Simulation summary

Mg2CoPtCu4 in I4/mmm; HSE06 hybrid DFT (remark: not the ground state); DOS near E_F (about ±0.2 eV): 0.259 states/eV per atom; spin polarization around the Fermi energy: 4.67 %; maximum site-projected spin moment: 2.015 Bohr magnetons
tetragonal KN3; DD-r²SCANH; calculated lowest direct bandgap: 7.705 eV